Simulation summary

Formula; Symmetry; Theory; Remark; Formation energy per atom [eV/atom]; experiment
ordered SrMg0.5Zn0.5; P4/mmm; DFT-HSE06; -; -0.08; -
YZrCu2Ga2 intermetallic; P-6m2; r²SCAN-L; -; -0.51; -
Ni3Au2Bi intermetallic; P-6m2; BEEF-vdW; -; 0.10; -
BaGaH5 (barium gallium hydride); F-43m; PBEsol+D3; -; -0.44; -
CsScTe2 (cesium scandium telluride); C2/c; DFT (LDA); -; -1.19; -
GaInAsSb; P3m1; DFT-r2SCAN; -; -0.29; -
Sb3AsS2Se4; Cm; PET-OMat-S+D3(BJ) (machine-learned potential); -; -0.26; -
Ta2Nb2GeSi; P4mm; SevenNet-0 (machine-learned potential); -; -0.36; -
Mo3HfCN3; P4mm; MS1; -; -0.37; -
Ag2ZnGeSe4; I-4; PBEsol+D3(BJ); -; -0.22; -
SrAgGa intermetallic; Imm2; DFT-HSE06; doubtful: it includes the strain energy of another functional's geometry; -0.39; -
Zr2AuC (zirconium gold carbide); P6_3/mmc; DFT (LDA); -; -0.73; -
AlSe; Fm-3m; DFT-HSE06; -; -0.46; -
Ba2SiO4; P21/m; DFT-PBEsol; -; -3.01; Ba2SiO4 (Pnma): formation enthalpy -2287.8 kJ/mol (298 K)
AgLa2; P4/mmm; r²SCAN+D3(BJ); -; -0.15; -
AgAlSnS4; I-4; DFT-PBEsol; -; -0.59; -
Hf4AuGaN2 (hafnium gold gallium nitride); P-6m2; DFT-HSE06; doubtful: it includes the strain energy of another functional's geometry; -1.15; -
SrSnF6 (strontium tin fluoride); R-3; PET-MAD-S 1.6 (machine-learned potential); -; -3.34; -
IrGaGe (iridium gallium germanide); F-43m; DFT-HSE06; -; -0.36; -
YCd2BiO6 (yttrium cadmium bismuth oxide); R3; DFT-HSE06; -; -1.65; -
calcium titanate; R3c; DFT-PBEsol; -; -3.24; CaTiO3 (Pnma): formation enthalpy -1660 kJ/mol (298 K)
Zr5TaSi4 (zirconium tantalum silicide); P4/m; DFT (LDA); -; -0.92; -
CuGeNO; Pmc2_1; DFT-PBEsol; -; -0.57; -
InGa2AlSb4 (indium gallium aluminum antimonide); I-4; r²SCAN+SOC; -; -0.24; -